{"formula": "Au4Cu3Zn", "sg": "C2/m, no. 12", "xc": "DFT (PBEsol)", "density of states within about 0.4 eV of the Fermi energy [states/eV per atom]": 0.305}
{"formula": "SnSi5C3Ge3", "sg": "Pmm2", "xc": "SG4", "density of states within about 0.4 eV of the Fermi energy [states/eV per atom]": 0.122}
{"formula": "La2Ni3AlGe4", "sg": "P-4m2", "case": "Ga substituting for Ge (site 1 of 3), 25% Ga", "xc": "MVS", "density of states within about 0.4 eV of the Fermi energy [states/eV per atom]": 0.455}
{"formula": "Ba3Mg2In7", "sg": "C2/m, no. 12", "case": "neutral vacant In site (Va_{In}) (7-fold site), 36-site supercell", "xc": "r²SCAN+SOC", "density of states within about 0.4 eV of the Fermi energy [states/eV per atom]": 0.440}
{"formula": "CoWP2", "sg": "P63/mmc, no. 194", "case": "Cu-for-Co substitution (Cu_{Co}), site fraction 1/8", "xc": "SCAN", "density of states within about 0.4 eV of the Fermi energy [states/eV per atom]": 0.352}
{"formula": "ordered Sn0.125Ge0.875", "sg": "Imm2, no. 44", "xc": "TPSS", "density of states within about 0.4 eV of the Fermi energy [states/eV per atom]": 0.073}
{"formula": "Hf3AlN", "sg": "Cmcm, no. 63", "case": "Ag-for-Hf substitution (Ag_{Hf}) (14-fold site), site fraction 1/18", "xc": "rev-vdW-DF2", "density of states within about 0.4 eV of the Fermi energy [states/eV per atom]": 0.533}
{"formula": "Ba2CuO3", "sg": "Immm", "case": "S substituting for O (next to 2 Cu), 1 in 15", "xc": "DFT (LDA)", "density of states within about 0.4 eV of the Fermi energy [states/eV per atom]": 0.133}
{"formula": "Ta2Pt3S2Se8", "sg": "C2/m", "xc": "N12", "density of states within about 0.4 eV of the Fermi energy [states/eV per atom]": 0.316}
{"formula": "V5RhPt4", "sg": "P4/mmm, no. 123", "case": "Zn-for-Pt substitution (Zn_{Pt}) (site 1 of 2), 25% Zn-doped", "xc": "DFT (PBEsol)", "density of states within about 0.4 eV of the Fermi energy [states/eV per atom]": 0.845}
{"formula": "Cu17In2", "sg": "R-3m", "xc": "r²SCAN+rVV10", "density of states within about 0.4 eV of the Fermi energy [states/eV per atom]": 0.333}
{"formula": "Zr6MoAg", "sg": "C2/m, no. 12", "xc": "vdW-DF-cx", "density of states within about 0.4 eV of the Fermi energy [states/eV per atom]": 1.102}
{"formula": "A15 tungsten", "case": "substitutional La (La_{W}) (14-fold site), site fraction 1/32", "xc": "SCAN", "density of states within about 0.4 eV of the Fermi energy [states/eV per atom]": 0.495}
{"formula": "Sc4RhAg3", "sg": "P4/mmm", "xc": "OFR2", "density of states within about 0.4 eV of the Fermi energy [states/eV per atom]": 0.806}
{"formula": "Sr2Au4InSn3", "sg": "P-4m2, no. 115", "case": "Mg-for-In substitution (Mg_{In}), site fraction 1/4", "xc": "hybrid DFT (HSE06)", "density of states within about 0.4 eV of the Fermi energy [states/eV per atom]": 0.334}
{"formula": "Hf2VPtN", "sg": "P4/mmm, no. 123", "case": "neutral antisite Hf on the vanadium sublattice (Hf_{V}), 30-site supercell", "xc": "DFT (LDA)", "density of states within about 0.4 eV of the Fermi energy [states/eV per atom]": 0.695, "total spin moment ms of the cell [μ_B]": 0.071, "maximum spin magnetic moment on a single atom [μ_B]": 0.778}
{"formula": "Sr4Mg3", "sg": "Cmmm, no. 65", "case": "In-for-Mg substitution (In_{Mg}), site fraction 1/12", "xc": "optB88-vdW", "density of states within about 0.4 eV of the Fermi energy [states/eV per atom]": 1.079}
{"formula": "Sr2Mg4Sn3Bi", "sg": "P-4m2, no. 115", "case": "neutral vacant Sn site (Va_{Sn}) (5-fold site), 30-site supercell", "xc": "DFT (r2SCAN)", "remark": "doubtful", "density of states within about 0.4 eV of the Fermi energy [states/eV per atom]": 0.281}
{"formula": "MgPd6Ag5", "sg": "C2/m, no. 12", "xc": "rev-vdW-DF2", "density of states within about 0.4 eV of the Fermi energy [states/eV per atom]": 0.499}
{"formula": "Ta3Fe", "sg": "Pm-3n", "case": "W substituting for Ta, 1 in 24", "xc": "DFT (r2SCAN)", "density of states within about 0.4 eV of the Fermi energy [states/eV per atom]": 0.665}
{"formula": "ordered Sr0.5Ca0.5Bi3", "sg": "P4/mmm, no. 123", "xc": "EV93", "remark": "doubtful", "density of states within about 0.4 eV of the Fermi energy [states/eV per atom]": 0.540}
{"formula": "ZnAl", "sg": "P4/nmm, no. 129", "case": "neutral interstitial C (C_{i}), 32-site supercell", "xc": "MN15-L", "remark": "doubtful", "density of states within about 0.4 eV of the Fermi energy [states/eV per atom]": 0.290}
{"formula": "HfZnGa6", "sg": "P4/mmm, no. 123", "case": "neutral antisite Ga on the Hf sublattice (Ga_{Hf}), 32-site supercell", "xc": "HISS", "density of states within about 0.4 eV of the Fermi energy [states/eV per atom]": 0.313}
{"formula": "NbIr", "sg": "Pmma, no. 51", "xc": "r²SCAN+SOC", "density of states within about 0.4 eV of the Fermi energy [states/eV per atom]": 0.853}
{"formula": "MoCu2Al6", "sg": "P-3m1, no. 164", "xc": "mBEEF", "density of states within about 0.4 eV of the Fermi energy [states/eV per atom]": 0.384}
{"formula": "HfAlC2", "sg": "P4/mmm, no. 123", "case": "Sn-for-Al substitution (Sn_{Al}), site fraction 1/8", "xc": "DFT (PBEsol)", "density of states within about 0.4 eV of the Fermi energy [states/eV per atom]": 0.495}
{"formula": "MgY2Sn9", "sg": "P4/mmm, no. 123", "case": "neutral vacant Y site (Va_{Y}), 24-site supercell", "xc": "hybrid DFT (HSE06)", "density of states within about 0.4 eV of the Fermi energy [states/eV per atom]": 0.446}
{"formula": "Al3In2GaN2As4", "sg": "Cm, no. 8", "xc": "vdW-DF", "density of states within about 0.4 eV of the Fermi energy [states/eV per atom]": 0.166}
{"formula": "A15 Mo3Pt", "sg": "Pm-3n, no. 223", "case": "Sc-for-Mo substitution (Sc_{Mo}), site fraction 1/24", "xc": "hybrid DFT (HSE06)", "density of states within about 0.4 eV of the Fermi energy [states/eV per atom]": 0.766}
{"formula": "Au6Cu3Ga2", "sg": "P-1, no. 2", "xc": "r²SCAN+SOC", "density of states within about 0.4 eV of the Fermi energy [states/eV per atom]": 0.282}
{"formula": "ordered Zr1.5Ti1.5Au", "sg": "Pmm2, no. 25", "case": "neutral antisite Ti on the Zr sublattice (Ti_{Zr}) (site 1 of 2), 32-site supercell", "xc": "DFT (PBEsol)", "density of states within about 0.4 eV of the Fermi energy [states/eV per atom]": 1.090}
{"formula": "Zr5Cu3", "sg": "P4/mmm, no. 123", "xc": "HSEsol", "density of states within about 0.4 eV of the Fermi energy [states/eV per atom]": 0.656}